[r²SCAN] GaAs in F-43m, under (110)[001] shear, all other stress components relaxed (remark: this method missed its lab check): ideal shear strength (first peak of the true stress) = 14.3 GPa, ratio of the ideal strength to the shear modulus = 0.240
[PBEsol] Ru in P6_3/mmc, (0001)[1-100] shear at a constant hydrostatic pressure of 8 GPa, other stress components relaxed, stress and strain relative to the hydrostatic state (remark: not checked against measurements): ideal shear strength (first peak of the true stress) = 19.9 GPa, engineering shear strain at the peak stress = 12.2 %
[r²SCAN] Ta in Im-3m, under (123)[11-1] shear, all other stress components relaxed (remark: this method missed its lab check; the functionals may not fail in the same way): ideal shear strength (first peak of the true stress) = 4.78 GPa, ratio of the ideal strength to the shear modulus = 0.085
[HSE06 on r2SCAN geometries] ZnO in P6_3mc, WZ, (11-22)[11-2-3] shear loading, other σij = 0 (remark: the same calculation in r2SCAN missed its lab check): ideal shear strength (estimated at r2SCAN's peak strain) = 6.29 GPa
[r²SCAN] AlN in P6_3mc, WZ, (10-10)[0001] shear loading, other σij = 0 (remark: this method missed its lab check; in r2SCAN an instability sets in before the peak): ideal shear strength (first peak of the true stress) = 30.5 GPa, ratio of the ideal strength to the shear modulus = 0.246
[r2SCAN+rVV10] C in P6_3/mmc, layered graphitic form, fully relaxed shear deformation on the (0001)[2-1-10] slip system (remark: this method missed its lab check; so low a stress is rough, and there may be a later peak): ideal shear strength (first peak of the true stress) = 0.29 GPa, ratio of the ideal strength to the shear modulus = 0.064
[r²SCAN] GaN in P6_3mc, WZ, (10-10)[0001] shear loading, other σij = 0 (remark: this method missed its lab check; in r2SCAN an instability sets in before the peak; the crystal gives way abruptly): ideal shear strength (first peak of the true stress) = 28.3 GPa
[PBEsol] ZrB2 in P6/mmm, AlB2 structure, sheared on the (10-10) plane in the [0001] direction, all other stresses zero (remark: the same calculation in r2SCAN missed its lab check; the crystal gives way abruptly): ideal shear strength (first peak of the true stress) = 53.0 GPa
[PBEsol] NiAl in Pm-3m, (110)[001] shear at a constant hydrostatic pressure of 8 GPa, other stress components relaxed, stress and strain relative to the hydrostatic state (remark: not checked against measurements; in r2SCAN an instability sets in before the peak): ideal shear strength (first peak of the true stress) = 19.9 GPa, engineering shear strain at the peak stress = 24.5 %
[RPBE] W in Im-3m, in shear on (110) along [001], other stresses relaxed (remark: the same calculation in r2SCAN missed its lab check): ideal shear strength (first peak of the true stress) = 27.2 GPa
[PBEsol] TiN in Fm-3m, (110)[1-10] shear superimposed on a constant hydrostatic tensile stress of 2 GPa, other stress components relaxed, stress and strain relative to the hydrostatic state (remark: not checked against measurements; in r2SCAN an instability sets in before the peak): ideal shear strength (first peak of the true stress) = 30.6 GPa, engineering shear strain at the peak stress = 21 %
[RPBE] CdTe in F-43m, under (111)[1-10] shear, all other stress components relaxed (remark: the same calculation in r2SCAN missed its lab check): ideal shear strength (first peak of the true stress) = 2.29 GPa
[PBEsol] SrTiO3 in Pm-3m, cubic perovskite lattice, sheared along [1-10] on the (110) plane, other strains unconstrained (remark: the same calculation in r2SCAN missed its lab check; in r2SCAN the structure is unstable, or nearly so, even before it's strained; earlier instabilities weren't tested): ideal shear strength (first peak of the true stress) = 22.9 GPa
[HSE06 on r2SCAN geometries] Ge in Fd-3m, (111)[11-2] shear at a constant hydrostatic pressure of 4 GPa, other stress components relaxed, stress and strain relative to the hydrostatic state (remark: not checked against measurements; a rough estimate, from a coarse k-mesh): ideal shear strength (estimated at r2SCAN's peak strain) = 6.68 GPa
[r²SCAN] TaN in Fm-3m, under (001)[110] shear, all other stress components relaxed (remark: this method missed its lab check; in r2SCAN the structure is unstable, or nearly so, even before it's strained; another distortion may set in much earlier; earlier instabilities weren't tested): ideal shear strength (first peak of the true stress) = 26.7 GPa, ratio of the ideal strength to the shear modulus = 0.590
[r²SCAN] InP in F-43m, under (001)[100] shear, all other stress components relaxed (remark: this method missed its lab check; the crystal gives way abruptly): ideal shear strength (first peak of the true stress) = 11.4 GPa
[HSE06 on r2SCAN geometries] Si in Fd-3m, in shear on (111) along [11-2], other stresses relaxed (remark: the same calculation in r2SCAN missed its lab check; a rough estimate, from a coarse k-mesh): ideal shear strength (estimated at r2SCAN's peak strain) = 9.26 GPa
[PBEsol] Ir in Fm-3m, (111)[11-2] shear at a constant hydrostatic pressure of 8 GPa, other stress components relaxed, stress and strain relative to the hydrostatic state (remark: not checked against measurements; in r2SCAN an instability sets in before the peak): ideal shear strength (first peak of the true stress) = 22.2 GPa, engineering shear strain at the peak stress = 15.5 %
[PBEsol] LiTaO3 in R3c, LiNbO3-type structure, in shear on (0001) along [1-100], other stresses relaxed (remark: the same calculation in r2SCAN missed its lab check): ideal shear strength (first peak of the true stress) = 8.20 GPa
[PBEsol] RuAl in Pm-3m, under (112)[11-1] shear, all other stress components relaxed (remark: the same calculation in r2SCAN missed its lab check; in r2SCAN an instability sets in before the peak): ideal shear strength (first peak of the true stress) = 20.7 GPa
[HSE06 on r2SCAN geometries] CaF2 in Fm-3m, fluorite-type structure, in shear on (001) along [110], other stresses relaxed (remark: the same calculation in r2SCAN missed its lab check; in r2SCAN an instability sets in before the peak): ideal shear strength (estimated at r2SCAN's peak strain) = 5.50 GPa
[HSE06 on r2SCAN geometries] BaTiO3 in P4mm, tetragonal perovskite structure, in shear on (001) along [010], other stresses relaxed (remark: the same calculation in r2SCAN missed its lab check; in r2SCAN the structure is unstable, or nearly so, even before it's strained; earlier instabilities weren't tested): ideal shear strength (estimated at r2SCAN's peak strain) = 8.41 GPa
[RPBE] Nb in Im-3m, under (112)[-1-11] shear, all other stress components relaxed (remark: the same calculation in r2SCAN missed its lab check): ideal shear strength (first peak of the true stress) = 5.98 GPa
[r²SCAN] CeO2 in Fm-3m, fluorite structure, (111)[11-2] shear, other stress components relaxed (remark: this method missed its lab check; in r2SCAN an instability sets in before the peak): ideal shear strength (first peak of the true stress) = 16.5 GPa, ratio of the ideal strength to the shear modulus = 0.186